Formula & Symmetry & Case & Method & Vacancy-induced change in total magnetic moment [μB] \\
\hline
orthorhombic ordered Hg0.25Cd0.75O & Pmn21, No. 31 & neutral V_O & r²SCAN & 0.00 \\
cubic magnesium chromite & Fd-3m, No. 227 & neutral V_Cr & r²SCAN & 4 \\
monoclinic S3 Zr2 & C2/m, No. 12 & neutral V_S & r²SCAN & 0.00 \\
RbCu2TaTe4 & Ama2 & neutral Cu vacancy & r2SCAN+rVV10 & 0.00 \\
Ba2MgTe3 & Pnma & neutral Te vacancy & r2SCAN+rVV10 & 0.00 \\
orthorhombic As1 Ge3 Te4 & Imm2, No. 44 & neutral V_Ge & r2SCAN+rVV10 & 0.00 \\
orthorhombic Li1 N3 V2 & Cmcm, No. 63 & neutral v_N & r²SCAN & 0.43 \\
orthorhombic In2 Ir1 Sr1 & Cmcm, No. 63 & neutral V_In & r²SCAN & 0.00 \\
Zr4GaN2 & Cmcm & neutral N vacancy & r²SCAN & 0.00 \\
hexagonal C2 Ga1 Hf3 & P63/mmc, No. 194 & neutral V_Ga & r²SCAN & 0.00 \\
orthorhombic Bi1 La3 Se6 & Pnnm, No. 58 & neutral V_Se & r2SCAN+rVV10 & 0.00 \\
orthorhombic Ag2 Al1 Sr2 & Fdd2, No. 43 & neutral V_Sr & r²SCAN & 0.00 \\